[HSE06 hybrid DFT] near-interfacial V_O in an amorphous SiO2/InGaZnO4 bilayer, both layers amorphous, a-SiO2 side, 3.0 Å from interface 2, site with 2 Si nearest neighbors (remark: one site in one model): total spin moment in charge state +1 = 1 μB, minimum Si–Si distance across the vacancy (q = +1) = 4.57 Å, Hirshfeld spin on the main spin-bearing atom, Si, q = +1 = 0.64 μB
[optB88-vdW//rev-vdW-DF2] MoCl5 adsorbed on Mo(110) precovered with 7.1 CH3 per nm², 1.12 nm² cell (remark: the same calculation in rev-vdW-DF2 missed its lab check on clean surfaces; the layer rearranges into a higher form than its reference, and a lower one may exist; an adsorbed state may be short-lived; it may split as it lands): adsorption energy relative to that on the clean surface (positive = destabilized) = 4.19 eV
[DFT (PBEsol)] wurtzite GaN with Zn on 12.5% of the cation sites and compensating vacancies on 4.17% of the N sites, unstressed, disorder represented by a single Ga42Zn6N46 quasirandom cell (remark: the same calculation in HSE06 missed its lab check): calculated bandgap energy (counting any defect levels) = 0.63 eV
[transition-state theory on r2SCAN+rVV10] fluorosilicate glass (SiOF) with 7% F (modelled as Si36F8O68), one N2 molecule, at one cell's bottleneck, in a ring of 9 Si and 9 O atoms, centred 1.68 Å from the nearest atom of the undisturbed glass, closest contact N to F 2.48 Å (remark: not checked against measurements; the glass is a bond-switching model; uncertain by an order of magnitude or more; a real film may be far more permeable): common logarithm of that cell's permeation coefficient in mol/(m s Pa) for a dilute gas at 25 °C = -31.4, common logarithm of that cell's permeation coefficient in mol/(m s Pa) for a dilute gas at 200 °C = -25.4, common logarithm of that cell's permeation coefficient in mol/(m s Pa) for a dilute gas at 400 °C = -22.3, common logarithm of that cell's permeation coefficient in mol/(m s Pa) for a dilute gas at 900 °C = -19.0
[r2SCAN meta-GGA] low-density amorphous InGaZnO4 (5.24 g/cm³), Zn atom (neighbours O at 1.86, 1.90 and 2.11 Å; nearest metal Ga at 2.75 Å; 2.11 Å from the defect) at an O vacancy (charge +1; the missing O was bonded to 2 Ga and 1 Zn; nearest metals Ga at 1.8 Å, Ga at 1.8 Å, Zn at 2.1 Å, Zn at 2.9 Å and Zn at 3.6 Å) (remark: not checked against measurements; a learned potential made the glass; the structure isn't a minimum in HSE06; the isotropic part lacks core polarization; this form is never the stable one in HSE06): isotropic ⁶⁷Zn hyperfine coupling constant = 15.5 MHz, principal ⁶⁷Zn HFCC (smallest in magnitude) = 5.7 MHz, intermediate-magnitude principal value of the ⁶⁷Zn hyperfine tensor = 10.6 MHz, largest-magnitude principal value of the ⁶⁷Zn hyperfine tensor = 30.1 MHz
[PBE0-D3(BJ) on r2SCAN+rVV10 geometries] borosilicate glass with a 4:15 molar ratio of boron to silicon (model composition Si30B8O72), reaction B-O + NH3 → B-NH2 + H-O of one molecule with one B-O bond, one site picked for a low-lying product, d(B–O) = 1.37 Å, ∠B–O–B = 130°, attacked B bound to 3 O, leaving O to 2 B (remark: the glass is a bond-switching model): calculated electronic gap of the cell at k = 0 before the gas molecule enters = 8.28 eV, calculated Γ-point electronic gap of the cell in the initial state (molecule in place, not yet reacted) = 7.52 eV, calculated Γ-point band gap of the cell at the transition state = 6.81 eV, calculated Γ-point electronic gap of the cell in the reaction's final state = 7.05 eV
[LAK on r2SCAN geometries] amorphous In-Ga-Zn-O (In:Ga:Zn = 1:3:2), Ga atom (bonded to 4 O; 3.57 Å from the defect) at interstitial H (charge +1; as a hydroxyl; nearest metals Ga at 2.3 Å, Zn at 2.4 Å, Zn at 2.7 Å, Zn at 2.7 Å and Ga at 3.2 Å) (remark: such values missed their lab check; a learned potential made the glass; the sign means little, as η is near 1): C_Q(⁷¹Ga) = 5.6 MHz
[HSE06-D3(BJ)//r2SCAN+rVV10] LiF(100), ligand transfer F* + Al(CH3)3 → CH3* + AlF(CH3)2, which hands CH3 to a top Li atom (originally bonded to 5 F), simulation cell with a 1.18 nm² cross-section parallel to the surface (remark: not checked against measurements; the ligand ends on another atom): ΔEr from isolated reactants to desorbed products = 1.42 eV
[rev-vdW-DF2//r2SCAN+rVV10] bare Cu(111) surface, reaction AlMe2(OiPr) → AlMe2* + OiPr* (AlMe2(OiPr) = isopropoxodimethylaluminium), cell footprint 0.88 nm² (remark: r2SCAN+rVV10 missed its lab check on barriers): activation barrier from the adsorbed state = 0.82 eV, transition-state energy referenced to the reactants at infinite separation = -0.31 eV
[PBEsol (partly with r2SCAN force constants) + T-matrix and Boltzmann transport] corundum (Al2O3), Hf dopant on an Al site, +1 charge state, 1 × 10²⁰ defects per cm³, excluding scattering by free carriers, isotropic average (remark: the same calculation in r2SCAN missed its lab check on dopants that give free carriers; the defect's scattering is probably a little low; may not be converged in the phonon mesh): κL at 200 K = 37.7 W/(m K), κL at 400 K = 19.0 W/(m K), κL at 600 K = 13.1 W/(m K)
[rev-vdW-DF2//r2SCAN+rVV10] diamond(111), with one H on each top C atom, reaction C-H* + SiMe3(NMe2) → C-SiMe3* + HNMe2 (ligand exchange on a hydrogen-ended surface), 0.88 nm² cell (remark: not checked against measurements): precursor-state adsorption energy before reaction (negative = bound) = -0.44 eV, reaction energy after desorption of the gaseous product, relative to the separated reactants = 1.44 eV, product-complex energy relative to the separated reactants (products adsorbed, not yet desorbed) = 1.08 eV, product desorption energy = 0.35 eV
[DFT (PBEsol)] carbon-doped tetragonal-phase HfO2 (P42/nmc), doping level 3.12% of cation sites, unstressed, disorder represented by a single Hf31CO64 quasirandom cell (remark: the same calculation in r2SCAN+rVV10 missed its lab check; the tetragonal cell is distorted, and is tetragonal only on average): energy above the polar orthorhombic phase (Pca2_1) = 49.4 meV per formula unit
[LAK on r2SCAN geometries] amorphous In-Ga-Zn-O (In:Ga:Zn = 3:1:1), Ga atom (bonded to 4 O at 1.84 to 1.90 Å), melt-quench model no. 4, without defects (remark: such values missed their lab check; a learned potential made the glass): C_Q(⁷¹Ga) = -15.1 MHz
[DFT (PBEsol)] polar orthorhombic (Pca21) ZrO2 with Sc on 3.12% of the cation sites and Ta on 3.12% of the cation sites, stress-free, one quasi-random Zr30ScTaO64 cell, uniform polarization reversal with the polar and spacer layers swapping roles (remark: the same calculation in r2SCAN+rVV10 missed its lab check; another path to the same state is lower; real films switch at far lower fields): Ec (intrinsic, max. path slope, forward) = 14.9 MV/cm, homogeneous-switching coercive field from the path's steepest slope, backward = 14.7 MV/cm
[RPBE//rev-vdW-DF2] CH2CHCHCH2* → CH2CHCCH2* + H* on Rh(111) (remark: not checked against measurements): reaction energy at infinite separation of the adsorbed species = 0.10 eV
[r2SCAN+rVV10] C2H4/(2×2)-O/Ir(111) with a quarter monolayer of fcc-site O, coverage 0.98 × 10¹⁴ cm⁻², molecular state (remark: not checked against measurements): ΔE_ads (negative means binding) = -1.42 eV
[HISS] interstitial H in the GeO2/Ge(001) interface region, 6.3 Å on the Ge side of interface 1, coordinated by 2 Ge at charge +1 and by 1 Ge at charge -1 (remark: one site in one model; a metastable level in HSE06; its depth differs with its charge; the same calculation in HSE06 missed its lab check): (0/-1) charge transition level above the Ge VBM = 0.28 eV
[ωB97M-V//ωB97X-D3(BJ)] gaseous AlOI, name: iodooxoaluminium: energy of the relaxed cation relative to the cation at the neutral geometry = -0.25 eV, energy of the optimised anion relative to the vertically formed anion = -0.78 eV
[r2SCAN meta-GGA] interstitial O at the (10 -6 -4 1)/(8 -6 -2 -9) asymmetric grain boundary (70°) of hcp Ru, ML-potential energy ranking 26 of 137 (1 = lowest energy), solute loading 0.99 atoms per nm² (remark: not checked against measurements): E_seg relative to the most stable site in bulk Ru (negative if bound) = -1.96 eV
[HSE06 hybrid DFT] c-In2O3, F–F defect pair (F(O)–F(i)), charge +1, spin 1/2, about C1 symmetry, nucleus: O with 4 In at 2.09 to 2.45 Å and 1 F at 2.39 Å, with the most spin: p-orbital spin population in the atom's PAW sphere = 0.431 electrons
[r2SCAN+rVV10] regular Si-O bond near the interface of orthorhombic Hf0.5Zr0.5O2(100) on amorphous SiO2, 0.6 Å into the amorphous SiO2 from interface 1, total charge 0, reaction: among the atoms of Si-O + H2O, a step that breaks Hf-O, Hf-O and O-H and forms Hf-O and O-H (remark: one path at one site in one model; not checked against measurements): energy of reaction (final minus initial state) = 1.49 eV
[HSE06-D3(BJ)//r2SCAN+rVV10] H-covered Ge(001)-2×1, strained by −1.5% in its plane, reaction H* + H* → H2(g) (recombinative desorption) with one atom from each of two neighbouring top atoms that aren't dimerised (GeH-H and GeH-H), 2.48 nm² cell (remark: not checked against measurements): reaction energy ΔEr to the isolated products = 0.00 eV, energy of reaction to the adsorbed products (desorption not included) = -0.02 eV, product desorption energy = 0.02 eV
[r2SCAN+rVV10] benzene adsorbed on amorphous Si3N4 with 4.3 NH2 and 4.3 NH per nm², coverage 0.86 per nm², intact (remark: one small patch, and a learned potential made the glass; the surface is metastable, as it has a lower form): surface preparation energy (distortion to the adsorption geometry) = 0.02 eV, adsorbate deformation energy = 0.00 eV, interaction energy of the deformed adsorbate and surface = -0.55 eV, dispersion component of the adsorption energy from the nonlocal correlation functional = -0.31 eV
[r2SCAN+rVV10] bare amorphous HfO2 surface, inhibitor layer of butanethiol (bound by BuSH → C4H9S* + H*), cell footprint 1.19 nm² (remark: this method missed its lab check on layers' densities and losses; one more molecule would fit; one patch of a glass that a learned potential made): maximum coverage before sites run out or added molecules gain over 0.5 eV less than the first = 0.8 molecules per nm²